Q: What does DFT (r2SCAN) give for an In atom (bonded to 5 O; to 6 O without the defect; 2.27 Å from the defect) at an O vacancy (charge +2; the missing O was bonded to 2 In, 1 Ga and 1 Zn; nearest metals In at 2.3 Å, Zn at 2.5 Å, Ga at 2.8 Å, In at 2.8 Å and Ga at 3.0 Å) in amorphous 1:1:2 indium-gallium-zinc oxide (remark: such values missed their lab check, which had only other elements; a learned potential made the glass)?
A: The QCC C_Q for In-115 is 213 MHz and the electric-field-gradient (EFG) asymmetry η is 0.66.

Q: What does HISS give for Mg(Si)-Mg(Si) in 4H-SiC [P63mc] (on the hexagonal site of Si and the quasi-cubic site of Si, net spin 2 μB at charge 0 and 3 μB at charge -1, in a metastable form at charge -1) (remark: the spin is unsure; may be a broken-symmetry spin state; such values missed their lab check)?
A: The vertical emission energy for recombination of a conduction band electron with the defect in charge state 0 is 2.22 eV, the vertical optical ionization energy, electron to the conduction band, initial charge state -1 is 3.10 eV, the E_em for hole capture at q = -1 (vertical, if radiative) is 0.58 eV and the vertical photoionization energy for hole emission from charge state 0 is 1.46 eV.

Q: What does HSE06 on r²SCAN geometries give for the recoil ejection of SiBr3 from the surface of Br/Si(100) at a coverage of 10.2 nm⁻² (substrate initially bare with p(2×2) buckled dimers) (kick along the outward normal to the group SiBr3 as a whole, which has 1 Si-Si bond to the surface and whose Si lies 1.15 Å below the highest atom, 1.18 nm² cell at 0 K) (remark: the same calculation in r2SCAN missed its lab check on differences between elements' cohesive energies)?
A: The unrelaxed binding energy of SiBr3 (cost of removal as a neutral unit, all atoms fixed) is 2.17 eV.

Q: What does PBEsol with spin-orbit coupling give for α-In2Se3-type In2Se2Te QL, atomic order Se-In-Se-In-Te (bottom first) (relaxed from a polar start, fourfold metal below and sixfold above) (remark: not checked against measurements; rough, as the gap is nearly or fully closed)?
A: The E_v relative to the top-surface vacuum level (maximum at k = 0.14 × ΓM from Γ) is -5.154 eV and the conduction band minimum at 0.12 of the way along Γ–K relative to the top vacuum level is -5.092 eV.

Task: estimate the DFT (r2SCAN) result for B interstitial in a-Ta75Si25 (relaxed from the largest voids, mean over sites) (remark: a learned potential made the glass).
Answer: electrons lost by B at the lowest-barrier hop's transition state (Bader analysis) -1.31 e, QTAIM atomic volume of B at the saddle point of the hop with the smallest migration barrier 11.6 Å^3, magnetic moment of B at the saddle point of the jump with the lowest migration barrier 0 μB and NN distance of B (saddle point, lowest-barrier hop) 2.14 angstrom

Task: estimate the r²SCAN+rVV10 result for the reaction O-Ti(OMe)3* + H2O → O-Ti(OH)(OMe)2* + MeOH (co-reactant's ligand exchange; following O-H* + Ti(OMe)4 → O-Ti(OMe)3* + MeOH; the grafted Ti is bonded to one O and one OH of the surface) on α-cristobalite SiO2(101) with 4.9 single silanols per nm² (1.63 nm² cell).
Answer: saddle-point distance R(Ti···O) of the bond formed in the reaction 2.06 angstrom, H-O distance at the transition state (a bond that the reaction forms, shorter of two) 1.15 Å, H-O distance at the transition state (a bond that the reaction forms, longer of two) 1.42 Å, interatomic O-H distance at the TS for the shorter of two bonds that break 1.05 angstrom, interatomic O-H distance at the TS for the longer of two bonds that break 1.27 angstrom and TS bond length of the scissile Ti-O bond 2.08 angstrom

Q: What does DD-r²SCAN give for Mg(Ga)-V(Ga) in beta-Ga2O3 (on the Ga site with 4 O neighbours at a mean 1.84 Å and the Ga site with 6 O neighbours at a mean 2.00 Å, net spin 1 μB at charge +1 and 2 μB at charge 0, in a metastable form at charge +1 and 0) (remark: the same atoms are lower as another defect; may be a broken-symmetry spin state; one charge is never the lowest (negative U); the pair isn't bound at some charges; the host also self-traps holes; from an extrapolated curve; such barriers missed their lab check, and real ones can be far lower)?
A: The classical hole trapping barrier from configuration-coordinate potential energy curves, defect charge 0 before capture is 0.08 eV.

Q: What does DD-PBE0 on HSE06 geometries give for Nb(Hf)-Sc(Hf) in monoclinic HfO2 (charge +1, spin 1/2, about C1 symmetry, nucleus: Hf with 7 O at 2.05 to 2.23 Å, 2.23 Å from the atom with the most spin) (remark: the isotropic part lacks core polarization)?
A: The Hf-177 isotropic HFCC is -15.5 MHz and the axial part (A∥ − A_iso)/2 of the ¹⁷⁷Hf hyperfine tensor is -0.59 MHz.

Task: estimate the DFT (r2SCAN) result for the 102 O atoms in amorphous ternary oxide containing indium and zinc in a mole ratio of 5 to 1 (defect-free, quenched sample 3) (remark: such values missed their lab check; a learned potential made the glass).
Answer: mean absolute ¹⁷O quadrupolar coupling constant C_Q over all sites 2.86 MHz, magnitude of the ¹⁷O quadrupole coupling constant C_Q averaged over the 27 atoms with 3 metal nearest neighbors 4.29 MHz and magnitude of the ¹⁷O quadrupole coupling constant C_Q averaged over the 73 atoms with 4 metal nearest neighbors 2.34 MHz

Task: estimate the HSE06 ΔSCF on r²SCAN+rVV10 geometries result for a Cl atom (bonded to P and In of the surface) of reacted ClF3 (split into Cl (on In and P), 2 × F (on In) and F (on P)) on InP(110) (clean surface) (coverage 0.68 per nm²) (remark: not checked against measurements; other products may be lower).
Answer: Cl 2p3/2 chemical shift referenced to the chlorine atom bonded to 3 F in the free ClF3 molecule -8.26 eV

Task: estimate the LAK on r²SCAN geometries result for an O atom (neighbours Ga at 1.87 Å (which has 5 O), In at 2.09 Å (5 O), In at 2.12 Å (5 O); 2.28 Å from the defect) at an O vacancy (charge +2; the missing O was bonded to 2 In and 2 Ga; nearest metals Ga at 2.0 Å, Ga at 2.1 Å, In at 2.4 Å, In at 2.5 Å and Ga at 3.2 Å) in amorphous ternary oxide containing indium and gallium in a mole ratio of 1 to 1 (remark: such values missed their lab check; a learned potential made the glass; the sign means little, as η is near 1).
Answer: NQCC C_Q for ¹⁷O 3.56 MHz and electric-field-gradient (EFG) asymmetry η 0.94

Task: estimate the r²SCAN+rVV10 on rev-vdW-DF2 geometries result for an ordered monolayer of the carboxylic acid C19H38O2 (R-COOH → RCOO* + ½ H2, R = octadecyl) on bare tetragonal W2N(001), of the β-Mo2N type (3.64 molecules per nm², 2 per cell) (remark: not checked against measurements; the uncoated surface has a lower, rebuilt form).
Answer: energy of reaction per attached molecule starting from the unfunctionalised substrate and the gas (negative if downhill) -4.44 eV

Q: What does r²SCAN+rVV10 give for the reaction Y* + 3 CH3OH(g) → Y vacancy holding 3 H + Y(OCH3)3(g) at a top Y atom (originally bonded to 5 O) on bare bixbyite Y2O3(111) (1.94 nm² cell) (remark: this method missed its lab check on which materials etch)?
A: The energy change of the overall reaction per etched atom is 1.50 eV.

Task: estimate the rev-vdW-DF2 on r²SCAN+rVV10 geometries result for single indium atom on free-standing monolayer 1H-MoS2 with O in place of both S atoms of one column (remark: not checked against measurements).
Answer: permeation barrier across the sheet, referenced to the landing site 6.76 eV

Q: What does r²SCAN+rVV10//rev-vdW-DF2 give for the reaction C2* → 2 C* on Ru/Si-terminated CsCl-type RuSi(110) precovered with 12.3 Si per nm² (0.97 nm² cell) (remark: the same calculation in rev-vdW-DF2 missed its lab check on clean surfaces' barriers; the surface itself rearranges; the saddle has no imaginary mode on a rigid slab)?
A: The barrier height from the adsorbed reactant to the transition state is 1.54 eV.

Q: What does binary-encounter-Bethe (BEB) theory on G0W0 levels//ωB97X-D3(BJ) give for gaseous BaBr (name: barium monobromide) (remark: not checked against measurements; too low, as an outer core shell is left out)?
A: The σ_ion (total, electron impact, 8 eV) is 2.61 Å², the σ_ion (total, electron impact, 10 eV) is 3.85 Å², the σ_ion (total, electron impact, 12 eV) is 5.70 Å², the σ_ion (total, electron impact, 15 eV) is 7.80 Å², the σ_ion (total, electron impact, 20 eV) is 9.83 Å² and the σ_ion (total, electron impact, 30 eV) is 11.4 Å².

Q: What does CCSD(T)//ωB97X-D3(BJ) give for the gas-phase dissociative electron attachment e⁻ + Sc(NHMe)3 → Sc(NHMe)2⁻ + NHMe (remark: not checked against measurements)?
A: The 0 K thermochemical limit for the reaction is 3.28 eV.

Q: What does DFT (r2SCAN) give for an O atom (bonded to 3 In and 1 Ga; 2.76 Å from the defect) at an O vacancy holding two H (charge +2; as one H on metal and a hydroxyl; the missing O was bonded to 1 In and 2 Ga; nearest metals Ga at 2.0 Å, Ga at 2.1 Å, In at 2.4 Å, In at 3.0 Å and Ga at 3.7 Å) in amorphous ternary oxide containing indium and gallium in a mole ratio of 2 to 1 (remark: not checked against measurements; a learned potential made the glass; without the cell's charged background, about 0.2 eV higher per unit of positive charge; with the core hole its sign may differ)?
A: The O 1s binding energy shift in the initial-state approximation, relative to the O mean in the pristine film is 1.00 eV and the O 1s binding energy shift without final-state effects, relative to the same atom in the absence of the defect is 0.41 eV.

Task: estimate the r²SCAN ΔSCF on r²SCAN+rVV10 geometries result for a Cl atom (bonded to Hf; Cl-Hf 2.41 Å) of intact adsorbed HfCl4 on fluorinated wurtzite ZnO(10-10) with 11.9 F per nm² (coverage 0.75 per nm²) (remark: its lab check passed, but had no case like this; the surface is metastable, as it has a lower form; at best metastable, as a reacted form is lower; a bond of the surface opens).
Answer: Cl 2p3/2 BE (vs. E_vac of the adsorbate-free surface, one-point calibration to experiment) 205.63 eV

Task: estimate the HSE06 on r²SCAN geometries result for a Zn atom (neighbours O at 1.92, 2.00, 2.14 and 2.41 Å; H at 1.61 Å; nearest metal Zn at 2.92 Å; 1.61 Å from the defect) at interstitial H (charge -1; as H on metal; nearest metals Zn at 1.6 Å, Zn at 1.6 Å, Zn at 2.8 Å, Zn at 2.9 Å and Zn at 3.2 Å) in amorphous ternary oxide containing gallium and zinc in a mole ratio of 1 to 5 (remark: such values missed their lab check; a learned potential made the glass; usually not the lowest form at this charge; includes a lasting rearrangement of the glass).
Answer: ⁶⁷Zn quadrupolar coupling constant C_Q -20.8 MHz and electric-field-gradient (EFG) asymmetry η 0.62

Q: What does r²SCAN+rVV10 give for (Sr, Ti) co-doped layered hexagonal AlN with 8.33% Sr and 8.33% Ti on the cation sites, layers held flat (stress-free, one quasi-random Al40Sr4Ti4N48 cell)?
A: The mean Bader charge on Al atoms is 2.51 e, the mean Bader charge on Sr atoms is 1.36 e, the mean Bader charge on Ti atoms is 2.07 e and the mean Bader charge on N atoms is -2.38 e.

Task: estimate the HISS result for C(Si)-V(Ge) in zinc-blende SiGe (an ordered alloy, net spin 0 μB at charge 0 and 1 μB at charge -1) (remark: the same atoms are lower as another defect; the spin is unsure; may be a broken-symmetry spin state; such values missed their lab check).
Answer: structural relaxation energy of the q = 0 state from the atomic positions of the q = -1 state 0.40 eV, S (q = 0, from the q = -1 geometry) 27, ħΩ (charge 0, 0/-1 configuration coordinate) 15 meV, structural relaxation energy of the q = -1 state from the atomic positions of the q = 0 state 0.23 eV, S (q = -1, from the q = 0 geometry) 16 and ħΩ (charge -1, 0/-1 configuration coordinate) 15 meV

Task: estimate the DFT (r2SCAN) result for the Ni(Pd) defect in Pd2Si [P-62m] (the lowest of the inequivalent sites) (remark: not checked against measurements).
Answer: solution energy of Ni relative to bulk Ni and bulk Pd 0.34 eV

Q: What does BEEF-vdW on rev-vdW-DF2 geometries give for an ordered monolayer of the carboxylic acid C13H26O2 (R-COOH → RCOO* + ½ H2, R = dodecyl) on bare (110)-oriented niobium surface (5.21 molecules per nm², 2 per cell) (remark: not checked against measurements; a carboxylate has bent over, and binds through its carbon too)?
A: The energy of reaction per attached molecule starting from the unfunctionalised substrate and the gas (negative if downhill) is -2.95 eV.

Task: estimate the r²SCAN on HSE06 geometries result for N(O)-Zn(Al) in alpha-Al2O3 (charge 0, spin 1, about C1 symmetry, nucleus: Al with 5 O at 1.84 to 1.96 Å and 1 N at 1.94 Å, 1.94 Å from the atom with the most spin).
Answer: quadrupole coupling constant C_Q(²⁷Al) -2.86 MHz and net unpaired spin inside the atomic Voronoi polyhedron 0.004 electrons

Q: What does harmonic transition-state theory on RPBE//rev-vdW-DF2 give for the reaction Ni(EtCp)2* → Ni(cyclo[C(CHCH3)CHCHCHCH])(EtCp)* + H* on Ni/Si-terminated NiSi(111) precovered with 3.9 I per nm² (1.54 nm² cell) (remark: the layer rearranges into a higher form than its reference, and a lower one may exist; any barrier to entering the layer is left out; may be too fast, as any rise to the separated fragments isn't counted)?
A: The log10 of the reactive uptake coefficient at 300 °C, excluding site blocking by the layer is -17.7.

Q: What does ωB97M-V//ωB97X-D3(BJ) give for the gas-phase dissociation GaCl2(iPr-amd)⁻ → GaCl(iPr-amd) + Cl⁻ (iPr-amd: N,N'-diisopropylacetamidinato) (remark: not checked against measurements)?
A: The D(0 K) is 1.28 eV.

Q: What does DFT (r2SCAN) give for H interstitial defect in amorphous SnO2 (18 sampled sites that can trap electrons, Fermi level at the conduction band minimum) (remark: a learned potential made the glass; not checked against measurements)?
A: The proportion of sites with a stable charge of +1 is 100 %.

Task: estimate the hybrid DFT (HSE06) result for Se on N's site in beta-Si3N4 [P63/m] (charge -2, spin 1/2, on the N site with 3 Si at a mean 1.74 Å, about C1 symmetry, nucleus: Si with 4 N at 1.71 to 1.74 Å, 3.02 Å from the atom with the most spin) (remark: this charge is never the stable one; the isotropic part lacks core polarization).
Answer: ²⁹Si Fermi contact term -60.3 MHz and axial component b of the ²⁹Si hyperfine tensor (A∥ = a + 2b) -3.14 MHz

Q: What does DFT (r2SCAN) give for the H-decorated V_O near the interface between Al2O3 and GaN(0001) (2.7 Å into the amorphous Al2O3 from interface 1, the Ga face, (0001), of GaN against Al2O3) (remark: one site in one model; includes a wider rearrangement of the stack; a lower structure may be missing; not checked against measurements)?
A: The E_b vs. free H atom (E_F = E_c of GaN, > 0 if bound) is 2.07 eV.

Task: estimate the hybrid DFT (HSE06) result for C(N)-Ge(Al) in AlN (charge -1, spin 1/2, about Cs symmetry, nucleus: Al with 4 N at 1.85 to 1.91 Å, 3.16 Å from the atom with the most spin, mean of 2 alike) (remark: this charge is never the stable one; rough, as it's sensitive to the k-mesh; the isotropic part lacks core polarization).
Answer: principal ²⁷Al hyperfine coupling of smallest magnitude 8.68 MHz, intermediate-magnitude principal component of A(²⁷Al) 9.23 MHz and largest-magnitude principal value of the ²⁷Al hyperfine tensor 12.5 MHz

Task: estimate the PBEsol on r²SCAN geometries result for vacancy-mediated germanium diffusion in V2N [P-31m] (on V's site, paired with a vacancy of V) (remark: not checked against measurements; the host rearranges differently round the pair and the lone vacancy).
Answer: impurity–vacancy binding energy (positive if attractive) 0.97 eV